1. Ru(0001)-(2×2) with 0.25 ML of O in hcp sites, O atom (bonded to H and C, and to Ru of the surface; donating an H bond to O) of intact adsorbed MeOH, surface coverage 0.99 nm⁻²: RPBE ΔSCF on r2SCAN+rVV10 geometries (remark: not checked against measurements) core-level O 1s binding-energy shift (relative to O bonded to H and C in gaseous MeOH, after adding the adsorbate-free surface's work function) -0.83 eV
2. amorphous InGaZnO4 quenched at 3 K/ps, O atom (bonded to 1 In, 1 Ga and 2 Zn; 3.32 Å from the defect) at interstitial H (charge -1; as a hydroxyl; nearest metals Zn at 2.3 Å, Zn at 2.6 Å, Zn at 2.6 Å, In at 2.7 Å and Zn at 2.9 Å): LAK on r2SCAN geometries (remark: such values missed their lab check; a learned potential made the glass; metals trap two of the electrons, and in HSE06 such forms are almost never as stable as charge +1; includes a lasting rearrangement of the glass) electric quadrupole coupling constant C_Q of the O-17 nucleus 2.33 MHz